First-principles data

Q: What does RPBE//rev-vdW-DF2 give for the CH3I/Ru(0001) adsorption system (remark: the same calculation in rev-vdW-DF2 missed its lab check)?
A: The ΔE_ads (negative for stable adsorption) is -0.46 eV and the formation energy w.r.t. CH4(g) + HI(g) + H2(g) is 0.28 eV.

Task: estimate the optB86b-vdW result for an antiparallel bilayer of boron phosphide on WS2 in AbA Cb stacking (sites lettered from the bottom, anions in capitals, strained to a common lattice) (remark: not checked against measurements; sensitive to the choice of valence shells).
Answer: energy relative to AbA Ba stacking -27.61 meV per unit cell and perpendicular distance between facing atomic planes of neighbouring layers 3.289 Å

Task: estimate the DFT (r2SCAN) result for a Ga atom (bonded to 4 O at 1.82 to 1.97 Å) in amorphous InGaZnO4 of low density (4.75 g/cm³) (defect-free, quenched sample 1) (remark: such values missed their lab check; a learned potential made the glass).
Answer: NQCC C_Q for Ga-71 18.9 MHz and electric field gradient asymmetry parameter 0.41

Task: estimate the ωB97M-V//r²SCAN+rVV10 result for a neutral P atom on As's site in clean GaAs(110) (1.35 nm² cell) (remark: r2SCAN+rVV10 missed its lab check).
Answer: energy change on moving the atom from the sixth layer to the top layer 0.18 eV, E(layer 2) − E(layer 6) -0.01 eV, E_seg(6→3), negative = favourable 0.03 eV and fourth-layer segregation energy, referenced to the sixth layer, negative if favourable 0.00 eV

Q: What does r²SCAN+rVV10 give for the reaction Si-F + HF → Si-F + HF of one molecule with one Si-F bond in fluorosilicate glass (SiOF) with 7% F (modelled as Si36F8O68) (at one 1.59 Å bond picked as typical, with the attacked Si bonded to 1 F and 3 O, and the leaving F to 1 Si) (remark: not checked against measurements; the glass is a bond-switching model)?
A: The energy of the molecular precursor state relative to the gas-phase molecule plus the empty glass is -0.50 eV.

Q: What does CCSD(T)//PBE0-D3(BJ) give for the gas-phase reaction Hf(MeCp)Cl3 → Hf(MeCp)Cl2 + Cl (remark: not checked against measurements)?
A: The bond dissociation enthalpy, ΔH_298 is 486.7 kJ mol⁻¹.

Q: What does DFT (PBEsol) give for polar orthorhombic (Pca21) ZrO2 with In on 6.25% of the cation sites and compensating vacancies on 1.56% of the O sites ((001) film at -2% biaxial strain, one quasi-random Zr30In2O63 cell, single domain, axis 1 the long one and 3 along the polarization as counted from fluorite) (remark: not checked against measurements; functionals disagree widely)?
A: The piezoelectric stress coefficient e33 is -0.67 C/m2.

Task: estimate the RPBE//rev-vdW-DF2 result for the Mo2N(001) slab (β phase, Mo/N termination) with CHNH adsorbed (remark: the same calculation in rev-vdW-DF2 missed its lab check).
Answer: formation energy w.r.t. CH4(g) + NH3(g) + H2(g) 1.30 eV